Simulation summary

gas-phase reaction [AgH]2 → 2 AgH by a collision-limit estimate on PBE0-D3(BJ) (remark: not checked against measurements) => log10 of an upper bound on the high-pressure rate constant in s⁻¹ at 200 °C 3.6, log10 of an upper bound on the high-pressure rate constant in s⁻¹ at 300 °C 5.6, log10 of an upper bound on the high-pressure rate constant in s⁻¹ at 400 °C 7.0
Ru(0001) with one hcp-bound O atom per four top-layer Ru atoms (2×2 periodicity), C atom (bonded to 3 H and C) of intact adsorbed butanal, surface concentration Γ = 0.99 nm⁻² by RPBE ΔSCF on r2SCAN+rVV10 geometries (remark: not checked against measurements) => core-level C 1s binding-energy shift (relative to C bonded to 3 H and C in gaseous butanal, after adding the adsorbate-free surface's work function) -1.11 eV
gaseous BiH3, name: bismuth trihydride by ωB97M-V//ωB97X-D3(BJ) => Bi 6p weight in the hole orbital created by vertical ionization 62 %, H 1s weight in the hole orbital created by vertical ionization 23 %, Bi 6s weight in the hole orbital created by vertical ionization 14 %, √⟨r²⟩ of the orbital emptied upon vertical ionization 1.7 Å
oxygen vacancy, amorphous InGaZnO4, 270 K/ps cooling, EF at CBM, ½O2 as reference state, 168-atom structure no. 3 by HISS (remark: a learned potential made the glass; not checked against measurements) => E_form (q = +2, most stable site) 3.50 eV, E_form (q = 0, most stable site) 2.32 eV
reaction Al(hfac)(CH3)2* → Al(hfac)(CH3)* + CH3* on Rh(111), hfac: hexafluoroacetylacetonate by r2SCAN+rVV10//rev-vdW-DF2 (remark: the same calculation in rev-vdW-DF2 missed its lab check; the barrier may be far too high, as the path may not begin at the reactant's lowest pose; the path may not begin at the reactant's pose; the slab's lower magnetic state isn't used) => transition-state energy referenced to the vapor-phase reactant -3.05 eV
Fe_Mo in free-standing monolayer 2H-MoS2 by rev-vdW-DF2 (remark: not checked against measurements) => charge-neutral formation energy with respect to bcc iron and bcc molybdenum 3.00 eV
reaction Ta(CH3)3Cl* + Al(CH3)2Cl2* → Ta(CH3)4Cl* + Al(CH3)Cl2* on the Al-terminated Al3Ta(110) surface by rev-vdW-DF2 (remark: this method missed its lab check; the saddle is only one stage's, and another may be higher; DFT didn't follow the whole path) => activation energy relative to the separately adsorbed reactants 1.90 eV
indium monophosphide, Fe_In, uncharged, 5 unpaired e⁻ by PBEsol (partly with r2SCAN force constants) + T-matrix (remark: not checked against measurements; leaves out scattering by the defect's spin or reorientation) => phonon-scattering resonance frequency f_res 2.8 THz
interstitial Ru in amorphous MgSiO3, EF = E_CBM − Eg/2 by DD-PBE0 on r2SCAN geometries (remark: not checked against measurements; a learned potential made the glass) => lowest-energy charge state 1 e
α-cristobalite SiO2(101) surface with 4.9 single silanol groups per nm², surface O atom (bonded to H and Si, and to Hf of the adsorbate; level with the adsorbate-free surface's top heavy atom) beside the adsorbed product of the step O-HfCl3* + N2H4 → O-HfCl2(NHNH2)* + HCl (earlier: HfCl4 binds at O-H and loses Cl as HCl), surface concentration Γ = 0.61 nm⁻² by r2SCAN ΔSCF on r2SCAN+rVV10 geometries (remark: its lab check passed, but had no case like this; the product may have lower forms) => O 1s core-level binding energy (CLBE, from the surface's pre-adsorption vacuum level, aligned to one measured peak) 539.38 eV, O 1s binding energy shift relative to the substrate peak 1.41 eV, O 1s CLS in the initial-state approximation, relative to the substrate peak 1.27 eV, O 1s final-state shift vs. the substrate line 0.14 eV
Pca2₁ ZrO2 with 6.25% Lu on cation sites, compensated by vacancies on 1.56% of O sites, (111) film, +2% biaxial strain, Zr30Lu2O63 SQS cell, single domain, axis 1 = long axis, axis 3 ∥ P (fluorite reference) by DFT (LDA) (remark: not checked against measurements) => second-order elastic constant C44 73 GPa, second-order elastic constant C55 60 GPa, second-order elastic constant C66 96 GPa
the second transition state in the aqueous cleavage of the Si-O bond of Si(NH2)(OH)2-OSiH3 (a cluster model of silicon oxynitride) by water (helped by H3PO4), 3 further explicit waters, etchant at 1 mol/L, associative path; at this point: H transfer by ωB97M-V/SMD//B3LYP-D4 => Si-O WBO (bond to leaving group) 0.68, charge of the central Si in Knizia's intrinsic atomic orbital scheme 1.86 e, IAO charge q(O) of the leaving atom -1.02 e
Ni3Bi2Se2 (C2/m), r2SCAN structure, axes c < b < a by HSE06 + Boltzmann transport with a constant mean free path (remark: the same calculation in r2SCAN missed its lab check) => effective carrier density derived from the magnitude of the averaged Hall coefficient at 295 K 3.05 ×10²² cm⁻³, carrier Hall mobility normalised to a mean free path of 1 nm at 295 K 0.916 cm2/V·s
gas-phase ion-pair formation e⁻ + Rh(CO)(CNMe) → Rh(CO)⁺ + CNMe⁻ (as loosely held pieces) + e⁻, CNMe: methyl isocyanide by ωB97M-V//ωB97X-D3(BJ) (remark: not checked against measurements) => 0 K thermochemical threshold energy 9.57 eV
amorphous oxide of Ga and Zn in the atomic ratio 1:5, O atom (bonded to 1 Ga and 2 Zn; 3.76 Å from the defect) at interstitial H (charge -1; as H on metal; nearest metals Zn at 1.6 Å, Zn at 1.7 Å, Zn at 3.2 Å, Zn at 3.2 Å and Zn at 3.2 Å) by DFT (r2SCAN) (remark: not checked against measurements; a learned potential made the glass; usually not the lowest form at this charge; without the cell's charged background, about 0.2 eV higher per unit of positive charge; with the core hole its sign may differ) => initial-state O 1s binding energy relative to the average for oxygen in the defect-free film -0.49 eV, initial-state contribution to the O 1s binding energy shift, referenced to the same atom with no defect present -0.09 eV
uncovered (110) face of tungsten, C atom (bonded to 2 H and C, and to 3 W of the surface) of intact adsorbed (2,4-dimethylpentadienyl)(ethylcyclopentadienyl)ruthenium, surface concentration Γ = 0.88 nm⁻² by PBEsol ΔSCF on r2SCAN+rVV10 geometries (remark: its lab check passed, but had no case like this; partly dissociated, with a bond stretched by over 18%) => binding energy Eb of the carbon 1s level with respect to the Fermi energy after calibration to one experimental line 284.87 eV